Calculated properties

We ran harmonic transition-state theory on optB88-vdW//rev-vdW-DF2 on SiF₂N(CH₃)₂(ads) → N(CH₃)₂(ads) + SiF₂(ads) on Mo₃Si(110) with Si termination (remark: the same calculation in rev-vdW-DF2 missed its lab check on barriers) and found that its log10 of the forward rate constant in s⁻¹ at 200 °C is 4.3, its log10 of the forward rate constant in s⁻¹ at 300 °C is 5.9, its log10 of the forward rate constant in s⁻¹ at 400 °C is 7.1 and its log10 of the reverse rate constant in s⁻¹ at 300 °C, per site at unit coverages is 11.0.
We ran hybrid DFT (HSE06) on a vanadium-for-hafnium substitution in monoclinic HfO₂ (remark: this method missed its lab check on levels) and found that its PL FWHM (300 K, electron capture, initial charge 0) is 0.74 eV.